Computed values

[ωB97X-D3(BJ)] the transition state of the gas-phase protolysis MoO2(acac)2 + HCOOH → MoO2(HCOO)(acac) + Hacac, singlet path; Hacac: acetylacetone (enol), acac: acetylacetonate: Mo-O distance (breaking bond) = 2.01 Å, Mo-O Mayer bond order (breaking bond) = 0.58, H-O distance (breaking bond) = 1.23 Å, H-O Mayer bond order (breaking bond) = 0.49, Mo-O distance (forming bond) = 2.20 Å, Mo-O Mayer bond order (forming bond) = 0.35
[rev-vdW-DF2] clean 2×1-reconstructed Si(001) surface, band of the antisymmetric Si-Cl stretch of Cl bonded to Si (one mode per cell) at the reacting site after the step SiCl2(g) → SiCl2* (at neighbouring atoms of two dimers in one row (bare Ge and bare Ge)), 2.4 nm² cell (remark: the product may have lower forms): harmonic wavenumber = 523 cm-1
[rev-vdW-DF2] Hf(NH2)I3(a) → Hf(NH)I3(a) + H(a) on HfN(100)-Hf/N (remark: this method missed its lab check): activation barrier from the adsorbed reactant = 1.35 eV
[LAK ΔSCF on r2SCAN geometries] metal-insulator-metal stack of monoclinic (010) HfO2 with (001) TiN electrodes and an additional oxygen dose of 3.7 × 10¹⁴ atoms/cm², O atom (bonded to 3 Hf at 2.01 to 2.15 Å; 2.7 Å from the defect's centre; 4.3 Å into the monoclinic HfO2(010) from the electrode's outer plane) at N on O's site (2.1 Å into the monoclinic HfO2(010) from the electrode's outer plane) in a stack (remark: atoms' shifts narrowly missed their lab check; one small model of the interface): core-level O 1s binding-energy shift (relative to the same atom without the defect) = -0.19 eV
[rev-vdW-DF2//r2SCAN+rVV10] H-precovered InN(000-1), reaction SiH2(g) + H* → SiH3* (insertion in a surface bond) at a surface N atom, H on three top atoms in four, 1.30 nm² cell (remark: not checked against measurements; a higher saddle may lie on the way; a lower path may exist; a structure isn't fully relaxed): transition-state energy (relative to the separated reactants) = 0.00 eV
[ωB97M-V/SMD//B3LYP-D4] cleavage of the Ga–O bond by H3PO4 in water for the GaCl2(H2O)-OGa(OH)2(H2O) cluster model of Ga2O3, 3 further explicit waters, etchant at 1 mol/L, a path on which the metal first binds the new group (remark: this method missed its lab check; includes the metal's uptake of water; the metal may hold too few waters; forms with a further bridge, which can be much lower, were left out): electronic energy of the reactant complex relative to the separated reactants = -107.8 kJ/mol, electronic energy of the first transition state relative to the separated reactants (Ga-O forms) = -92.9 kJ/mol, electronic energy of the second transition state relative to the separated reactants (Ga-O breaks) = -74.0 kJ/mol, electronic energy of the product complex relative to the separated reactants = -114.4 kJ/mol
[PW6B95-D3(BJ)//ωB97X-D3(BJ)] gaseous Ni(NH2NH)(EtCp): energy of the triplet relative to the singlet = 17.4 kJ/mol
[r2SCAN on HSE06 geometries] bixbyite Y2O3, complex of a hydrogen interstitial defect and a hafnium-on-yttrium substitution (H_i–Hf_Y), charge +1, spin 1/2, on the Y site with 6 O at a mean 2.28 Å, about C1 symmetry, nucleus: Hf with 6 O at 2.11 to 2.12 Å, part of the defect, 4.42 Å from the atom with the most spin (remark: this charge is never the stable one; the isotropic part lacks core polarization): isotropic ¹⁷⁷Hf hyperfine coupling a = 6.01 MHz, axial ¹⁷⁷Hf hyperfine coupling b (A∥ = a + 2b) = 0.64 MHz
[DFT (PBEsol)] pristine Mo(110), band of the O-C stretch of CH3 bonded to O (one mode per cell) at the reacting site before the step OMe* → O* + CH3* (earlier: OMe is adsorbed alone), 1.1 nm² cell (remark: not checked against measurements): infrared intensity (per cell, field normal to the surface) = 41 km/mol
[DFT (r2SCAN)] CdTe, complex of a phosphorus-on-tellurium substitution and a silver-on-cadmium substitution (P_Te–Ag_Cd), charge +2, Cs symmetry, atom: the defect's P, with 1 Ag and 2 Te as neighbours (remark: the structure may be metastable in r2SCAN): on-site force constant (stiffest axis, with all other atoms held) = 9.46 eV/Å², on-site force constant (middle axis, with all other atoms held) = 6.93 eV/Å², on-site force constant (softest axis, with all other atoms held) = 5.90 eV/Å²
[HSE06 on r2SCAN+rVV10 geometries] α-In2Se3-type single layer of GaInSe2Te whose five atomic planes run Se, Ga, Te, In, Se from the bottom up, relaxed from a polar start, fourfold metal below and sixfold above (remark: not checked against measurements; rough, as the gap is nearly or fully closed; another form is lower than the polar one): out-of-plane 2D polarization (positive upward) = -10.30 pC/m, electrostatic potential step (vacuum above minus below) = -1.163 V
[RPBE] CuPd [Pm-3m], in tension along [100], other stresses relaxed (remark: so low a stress is rough, and there may be a later peak): true tensile stress (at 1% tensile strain) = 0.37 GPa, true tensile stress (at 2.5% tensile strain) = 0.80 GPa
[r2SCAN+rVV10] adsorbate-free TiN(100), reaction InMe3 → InMe2* + Me* (dissociative adsorption), 1.16 nm² cell (remark: this method missed its lab check on barriers; a structure isn't fully relaxed): activation barrier (from the adsorbed state) = 0.63 eV, transition-state energy (relative to the separated reactants) = -0.85 eV, reverse barrier = 0.10 eV, overall barrier (largest rise from any state to a later one) = 0.63 eV
[DFT (r2SCAN)] TiN(001)/a-SiO2/TiN(001) stack with 1.7 extra O atoms per nm², added Ti atom (bonded to 4 O at 1.85 to 2.02 Å and 1 N at 2.05 Å; 2.1 Å into the amorphous SiO2 from the electrode's outer plane) at Ti on Si's site (2.1 Å into the amorphous SiO2 from the electrode's outer plane) in a stack (remark: one small model of the interface): Bader charge of Ti (ground state) = 2.10 e, gain of electrons on the atom with a core hole (in the bands within about 1 eV of the Fermi level) = 1.25
[DFT (r2SCAN)] amorphous In-Ga oxide (In:Ga = 2:1), In atom (bonded to 5 O; 3.18 Å from the defect) at interstitial H (charge -1; as H on metal; nearest metals Ga at 1.7 Å, In at 1.9 Å, Ga at 3.0 Å, In at 3.2 Å and In at 3.4 Å) (remark: not checked against measurements; a learned potential made the glass; the structure isn't a minimum in HSE06; usually not the lowest form at this charge; without the cell's charged background, about 0.2 eV higher per unit of positive charge; with the core hole its sign may differ): initial-state In 1s binding-energy shift (relative to its element's mean in the defect-free film) = 0.04 eV, initial-state In 1s binding-energy shift (relative to the same atom without the defect) = 0.00 eV
[r2SCAN on r2SCAN+rVV10 geometries] hydroxylated (-111) face of monoclinic-phase ZrO2 bearing 4.5 bridging OH groups per square nanometer, surface O atom (bonded to Zr, and to Hf of the adsorbate; accepting an H bond from O; 0.4 Å above the adsorbate-free surface's top heavy atom) beside the adsorbed product of the step O-Hf(NMe2)3* + H2O → O-Hf(NMe2)2(OH)* + HNMe2 (earlier: Hf(NMe2)4 binds at O-H and loses NMe2 as HNMe2), coverage 0.75 per nm² (remark: the product may have lower forms): Bader charge of O (ground state) = -1.24 e, Bader charge of O (with the core hole, counting its charge) = -0.75 e
[hybrid DFT (HSE06)] near-interface V_O–N complex for a-Al2O3 on ZnO(11-20), 0.5 Å into the amorphous Al2O3 from interface 1 (remark: one site in one model): net spin moment (charge state +2) = 1 μB, length of the N atom's shortest bond, to O (charge state +2) = 1.363 Å, intrinsic atomic orbital (IAO) charge of the N atom (charge state +2) = -0.49 e, largest Hirshfeld spin of one atom, on N (charge state +2) = 0.66 μB
[B3LYP-D4/C-PCM] third transition state in the aqueous cleavage of the Si-N bond of Si(CH3)(NH2)2-NHSiH3 (a cluster model of SiCN) by F⁻ with NH4⁺, 3 further explicit waters, etchant at 1 mol/L, its parts already together, associative path; at this point: H transfer: Si-N distance (bond to the leaving group) = 1.956 Å, magnitude of the imaginary frequency = 1107 cm-1
[DFT (r2SCAN)] TiSi2 [Cmcm, No. 63], free-standing 2.93 nm thick (010) film, 21 atomic layers, both faces Si-terminated and cut 1.99 Å above the next Ti layer, 300 K, current along [100], by projection on atomic spheres: share of the ballistic conductance (layer 1 from the top, Si) = 8.2 %, share of the ballistic conductance (layer 2 from the top, Ti) = 11.4 %, share of the ballistic conductance (layer 3 from the top, Si) = 1.0 %, share of the ballistic conductance (layer 4 from the top, Si) = 0.7 %, share of the ballistic conductance (layer 5 from the top, Ti) = 8.3 %, share of the ballistic conductance (layer 6 from the top, Si) = 1.7 %
[HSE06 on r2SCAN+rVV10 geometries] Pca2₁ Hf0.5Zr0.5O2 with 3.12% Ba on cation sites, compensated by vacancies on 1.56% of O sites, (111) film at 0% biaxial strain, one quasi-random Zr16Hf15BaO63 cell, uniform polarization reversal through the tetragonal structure (remark: not checked against measurements): switching barrier = 61.3 meV per formula unit
[r2SCAN-D4/SMD//B3LYP-D4] HF2⁻-mediated W–O bond scission in the WO3 model cluster WO2(OH)-OWO2OH in water, 6 further explicit waters, etchant at 1 mol/L, a path on which the metal first binds the new group (remark: this method missed its lab check; the change with temperature is unreliable; the metal has fewer neighbors than in many solids, so may react far more easily than its film; the metal may hold too few waters; ωB97M-V's barriers on metals are below measured ones; forms with a further bridge, which can be much lower, were left out): log10 of the Eyring rate per bond in s⁻¹ (80 °C, 1 mol/L of etchant) = 5.0
[PBEsol with a finer k-mesh on r2SCAN+rVV10 geometries] a shorted capacitor of wurtzite Al0.86Sc0.14N (0001) between Nb-ended NbN(111) electrodes, 8 cation planes thick, ordered alloy with zigzag chains of the rarer cation, rock-salt NbN strained to fit the film, abrupt single-domain model (remark: the same calculation in r2SCAN+rVV10 missed its lab check; includes any change in the interface's bonding): change in the electron barrier on polarization switching (pointing away from the electrode minus toward it) = -0.90 eV
[hybrid DFT (HSE06)] GaAs, complex of a vacancy on the gallium sublattice and a silicon-on-gallium substitution (V_Ga–Si_Ga), charge 0, spin 1, about C1 symmetry, nucleus: As with 3 Ga at 2.44 to 2.46 Å, 3.91 Å from the atom with the most spin (remark: the ground state is unsure; the isotropic part lacks core polarization; in a test radical the isotropic part was over 25% off the all-electron value): principal ⁷⁵As hyperfine value (smallest in size) = 94.7 MHz, principal ⁷⁵As hyperfine value (middle in size) = 99.1 MHz, principal ⁷⁵As hyperfine value (largest in size) = 347 MHz
[PBEsol at r2SCAN's lattice] 4H-SiC, complex of a phosphorus-on-carbon substitution and a magnesium-on-silicon substitution (P_C–Mg_Si), 4H polytype, charge -1, C3v symmetry: mean distance from Mg to 3 C neighbours (for the defect's Mg) = 2.040 Å